| Formula | Symmetry | System | Functional | Remark | Result | lab value |
|---|---|---|---|---|---|---|
| O1 Sb2 Sr4 | I4mm, No. 107 | interstitial H (Hᵢ) | the study of a defect (r2SCAN, against HSE06's band edges) | - | E_f(defect) at E_F = (E_V + E_C)/2 for the most favorable chemical potentials 1.20 eV | - |
| Li17 N17 Zr9 | R3m, No. 160 | - | r2SCAN | - | mean atomic volume 10.6 Å³ per atom | - |
| Al2 Co1 Ni5 | I4/mmm, No. 139 | - | r2SCAN | - | net magnetization 0.37 μ_B/atom | - |
| InAlCl4 | Pnma | - | HSE06 | - | theoretical minimum direct band gap 4.97 eV; theoretical energy gap including spin-orbit interaction 4.88 eV | - |
| Ca2SiSe4 | Pnma | - | a fit to the RPA's screening (on r2SCAN's bands) | - | inverse screening radius 1.18 Å⁻¹ | - |
| Nb15MoCo16Sn16 | I-43m | (100) surface, no spin | r2SCAN | - | γ_surf 2.39 J/m2 | - |
| O6 Sn5 | Cc, No. 9 | - | r2SCAN | - | bulk modulus B_0 24 GPa | - |
| Cu6 F42 Hf1 Mn1 Sb6 | R3̄, No. 148 | - | r2SCAN | - | mean atomic volume 15.2 Å³ per atom | - |
| Ca1 Ir1 La1 Sn1 | Pnma, No. 62 | - | r2SCAN | the magnetic order is undecided | maximum local magnetic moment 0.12 μB; saturation magnetization 0.08 T; magnitude of the spin polarisation of the Fermi-level density of states 11 % | - |
| B8 Sn2 Ti5 | P6̄m2, No. 187 | - | r2SCAN | - | mean atomic volume 11.0 Å³ per atom | - |
| Au2 Nb1 Ta2 | I4/mmm, No. 139 | - | r2SCAN | - | net magnetization 0.00 μ_B/atom | - |
| Bi₂S₃ (bismuth sulphide) | Pnma, No. 62 | - | HSE06+D3 | - | theoretical energy gap 1.86 eV | band gap = 1.3 eV (orthorhombic) |
| LiCu5Pt6O12 | P2/m | - | r2SCAN | - | bulk modulus B_0 168 GPa | - |
| BaOs2B2 | I4/mmm | - | r2SCAN | - | volumetric mass density 9.73 g/cm3; energy above the convex hull of competing phases -16 meV/atom; cohesive energy per atom 6.40 eV per atom; D(E_F) 0.72 per eV per atom | - |
| K15In7Ir8O30 | C2/m | - | the study of doping limits (r2SCAN, against HSE06's band edges) | - | p-type doping limit above the VBM -0.70 eV; n-type Fermi-level pinning position below the conduction band edge 2.13 eV | - |
| MnFe6Si | Pm-3 | - | r2SCAN | - | ΔE_f -0.01 eV per atom | - |